Calculated properties

niobium tetrachloride (NbCl4) (C2/m, No. 12), under 0.5 GPa; PBE+D3(BJ); calculated direct gap E_g,dir 1.012 eV
HgPbSe2 (P3m1, No. 156); HSE06@PBE; calculated direct gap E_g,dir 1.290 eV
Ge3Si3N8 (Pm), +1.5% uniaxial strain along [100]; HSE06@PBE; calculated direct gap E_g,dir 4.563 eV
TiHfSrBaO6 (F-43m, No. 216), -0.75% isotropic strain within the (001) plane; r2SCANh; calculated direct gap E_g,dir 3.801 eV
W3MoO12 (I4mm), +1% biaxial strain in the (001) plane, other dimensions held; GLLB-SC; calculated direct gap E_g,dir 1.776 eV
Hf2PbSiO8 (Pm, No. 6), at the lattice parameters of TiHf2SiO8; PBEsol; calculated direct gap E_g,dir 2.412 eV
GaAlSb2 (P3m1); r2SCAN; calculated direct gap E_g,dir 0.512 eV
In4GaAlN6 (Cm), -3.6% uniaxial strain along [100]; HSE06@PBE; calculated direct gap E_g,dir 1.535 eV